1. amorphous SiO2 with 4.1 OH/nm², tetrakis(dimethylamido)hafnium adsorbed on a full inhibitor layer of CF3COOH (bound by CF3COOH + OH* → C2O2F3* + H2O; 3.4 per nm²), 1.45 nm² surface unit cell, gas-phase pressure of 10 Pa: transition-state theory on r²SCAN+rVV10 (remark: not checked against measurements; one patch of a glass that a learned potential made; the slab has a lower form; with estimated vibrations) log10 of the fractional coverage of physisorbed or chemisorbed intact molecules in equilibrium with the gas at 250 °C, not counting reactions -12.9
2. amorphous Si3N4 film surface with NH2 and NH site densities of 4.3 and 4.3 nm⁻², respectively, trimethoxy(propyl)silane adsorbed, 1.16 nm² surface unit cell, gas-phase pressure of 10 Pa: transition-state theory on HSE06-D3(BJ)//r²SCAN+rVV10 (remark: not checked against measurements; one patch of a glass that a learned potential made; the slab has a lower form) log10 of the fractional coverage of physisorbed or chemisorbed intact molecules in equilibrium with the gas at 250 °C, not counting reactions -7.0